DFT results

According to r2SCAN, Ga4Mg (Imma) has an interband ε2 (3 eV) of 7.7 and an interband ε2 (5 eV) of 1.9.
According to r2SCAN, Cu4KSb2 (R-3m) has an interband ε2 (0.5 eV) of 5.1, an interband ε2 (0.75 eV) of 5.0, an interband ε2 (1 eV) of 5.8, an interband ε2 (1.25 eV) of 4.7, an interband ε2 (1.5 eV) of 5.2 and an interband ε2 (2 eV) of 6.8.
According to r2SCAN, Ru4Zn3 (I4/mmm) has an interband ε2 (0.5 eV) of 50, an interband ε2 (0.75 eV) of 42, an interband ε2 (1 eV) of 27, an interband ε2 (1.25 eV) of 36, an interband ε2 (1.5 eV) of 42 and an interband ε2 (2 eV) of 41.
At the r2SCAN level, GaAgSr2 (P21/m) shows an interband ε2 (3 eV) of 6.8 and an interband ε2 (5 eV) of 3.0.
At the r2SCAN level, AlMoV2 (P4/mmm) shows an interband ε2 (3 eV) of 24 and an interband ε2 (5 eV) of 9.5.
According to r2SCAN, CuSrSi (P63/mmc) has an interband ε2 (0.5 eV) of 1.3, an interband ε2 (0.75 eV) of 4.6, an interband ε2 (1 eV) of 23, an interband ε2 (1.25 eV) of 31, an interband ε2 (1.5 eV) of 17 and an interband ε2 (2 eV) of 7.3.
At the r2SCAN level, Rh7Pt5 (C2/m) shows an interband ε2 (3 eV) of 13 and an interband ε2 (5 eV) of 4.0.
According to r2SCAN, Rh2FeSc (P4/mmm) has an interband ε2 (3 eV) of 17 and an interband ε2 (5 eV) of 11.
At the r2SCAN level, La3NiRh6Pt2 (R-3m) shows an interband ε2 (3 eV) of 17 and an interband ε2 (5 eV) of 8.9.
According to r2SCAN+rVV10, Ba2In2SnBi4 (C2/m) has an interband ε2 (0.5 eV) of 21, an interband ε2 (0.75 eV) of 18, an interband ε2 (1 eV) of 22, an interband ε2 (1.25 eV) of 22, an interband ε2 (1.5 eV) of 23 and an interband ε2 (2 eV) of 26.
According to r2SCAN, Rh4BaSi4 (I4/m) has an interband ε2 (3 eV) of 9.2 and an interband ε2 (5 eV) of 6.7.
According to r2SCAN, MnNbLaGe2 (I-4m2) has an interband ε2 (0.5 eV) of 46, an interband ε2 (0.75 eV) of 33, an interband ε2 (1 eV) of 22, an interband ε2 (1.25 eV) of 22, an interband ε2 (1.5 eV) of 20 and an interband ε2 (2 eV) of 19.
According to r2SCAN, SrBiC2O6 (C2/c) has an interband ε2 (3 eV) of 0.21 and an interband ε2 (5 eV) of 1.1.
At the r2SCAN level, La2Pt3Si5 (Ibam) shows an interband ε2 (3 eV) of 16 and an interband ε2 (5 eV) of 9.3.
According to r2SCAN, Ni4Ga3Al (R3) has an interband ε2 (0.5 eV) of 38, an interband ε2 (0.75 eV) of 50, an interband ε2 (1 eV) of 36, an interband ε2 (1.25 eV) of 32, an interband ε2 (1.5 eV) of 27 and an interband ε2 (2 eV) of 24.
According to r2SCAN, Zr4AuC2Bi (P-6m2) has an interband ε2 (0.5 eV) of 102, an interband ε2 (0.75 eV) of 51, an interband ε2 (1 eV) of 36, an interband ε2 (1.25 eV) of 23, an interband ε2 (1.5 eV) of 19 and an interband ε2 (2 eV) of 18.
At the r2SCAN level, Ti5VCo4 (P4/mmm) shows an interband ε2 (0.5 eV) of 67, an interband ε2 (0.75 eV) of 38, an interband ε2 (1 eV) of 21, an interband ε2 (1.25 eV) of 20, an interband ε2 (1.5 eV) of 21 and an interband ε2 (2 eV) of 20.
At the r2SCAN level, Zn3Mo3N (Fd-3m) shows an interband ε2 (0.5 eV) of 17, an interband ε2 (0.75 eV) of 24, an interband ε2 (1 eV) of 26, an interband ε2 (1.25 eV) of 32, an interband ε2 (1.5 eV) of 29 and an interband ε2 (2 eV) of 31.
At the r2SCAN level, Pd3Te4 (C2/m) shows an interband ε2 (0.5 eV) of 97, an interband ε2 (0.75 eV) of 83, an interband ε2 (1 eV) of 50, an interband ε2 (1.25 eV) of 38, an interband ε2 (1.5 eV) of 28 and an interband ε2 (2 eV) of 14.
At the r2SCAN level, Al3Co4Si (P4/mmm) shows an interband ε2 (0.5 eV) of 29, an interband ε2 (0.75 eV) of 20, an interband ε2 (1 eV) of 16, an interband ε2 (1.25 eV) of 13, an interband ε2 (1.5 eV) of 13 and an interband ε2 (2 eV) of 13.
According to r2SCAN, Zn4Au5Cu (P4/mmm) has an interband ε2 (0.5 eV) of 66, an interband ε2 (0.75 eV) of 30, an interband ε2 (1 eV) of 13, an interband ε2 (1.25 eV) of 5.8, an interband ε2 (1.5 eV) of 3.7 and an interband ε2 (2 eV) of 6.1.
According to r2SCAN, Au6PdMg2 (C2/m) has an interband ε2 (0.5 eV) of 96, an interband ε2 (0.75 eV) of 62, an interband ε2 (1 eV) of 38, an interband ε2 (1.25 eV) of 22, an interband ε2 (1.5 eV) of 17 and an interband ε2 (2 eV) of 9.9.
At the r2SCAN level, Sc4Pd2CuAu (R-3m) shows an interband ε2 (3 eV) of 6.2 and an interband ε2 (5 eV) of 10.
At the r2SCAN level, BaCuAs2 (Cmcm) shows an interband ε2 (0.5 eV) of 39, an interband ε2 (0.75 eV) of 17, an interband ε2 (1 eV) of 7.8, an interband ε2 (1.25 eV) of 6.9, an interband ε2 (1.5 eV) of 6.5 and an interband ε2 (2 eV) of 7.7.
According to r2SCAN+rVV10, BaRhSb (P213) has an interband ε2 (0.5 eV) of 26, an interband ε2 (0.75 eV) of 30, an interband ε2 (1 eV) of 25, an interband ε2 (1.25 eV) of 21, an interband ε2 (1.5 eV) of 14 and an interband ε2 (2 eV) of 18.
According to r2SCAN, Zn3AuPt2Y3 (P-62m) has an interband ε2 (0.5 eV) of 83, an interband ε2 (0.75 eV) of 57, an interband ε2 (1 eV) of 34, an interband ε2 (1.25 eV) of 24, an interband ε2 (1.5 eV) of 19 and an interband ε2 (2 eV) of 11.
At the r2SCAN level, Ti2CTe (P63/mmc) shows an interband ε2 (3 eV) of 10 and an interband ε2 (5 eV) of 13.
According to r2SCAN, BiTi4N2S (P-6m2) has an interband ε2 (3 eV) of 9.0 and an interband ε2 (5 eV) of 10.
At the r2SCAN level, SnIn3Ag12 (P4/mmm) shows an interband ε2 (0.5 eV) of 54, an interband ε2 (0.75 eV) of 28, an interband ε2 (1 eV) of 33, an interband ε2 (1.25 eV) of 23, an interband ε2 (1.5 eV) of 15 and an interband ε2 (2 eV) of 5.5.
At the r2SCAN level, CrCoRh2 (I4/mmm) shows an interband ε2 (3 eV) of 19 and an interband ε2 (5 eV) of 6.0.
At the r2SCAN level, Ir2LaB2 (Fddd) shows an interband ε2 (3 eV) of 19 and an interband ε2 (5 eV) of 9.8.
According to r2SCAN, B2 MgAu (Pm-3m) has an interband ε2 (0.5 eV) of 12, an interband ε2 (0.75 eV) of 15, an interband ε2 (1 eV) of 17, an interband ε2 (1.25 eV) of 23, an interband ε2 (1.5 eV) of 34 and an interband ε2 (2 eV) of 12.